Calculated properties

Si3C (R3); B1WC; calculated widest gap in the density of states around E$_{F}$: 1.395 eV; calculated highest occupied to lowest unoccupied eigenvalue gap: 1.395 eV
YZrSb (I4/mmm); LDA; calculated band gap E$_{g}$: 0.0 eV
Mn$_{2}$Ge (P6$_{3}$/mmc), (10$\bar{1}$0) surface plane, 3.6 Å slab; r²SCAN+SOC (remark: doubtful); E$_{vac}$ − E$_{F}$: 4.2 eV
Fe$_{5}$Ni$_{6}$Ge (Immm), (001) surface plane, 10.5 Å slab; HSE06; calculated band gap E$_{g}$: 0.0 eV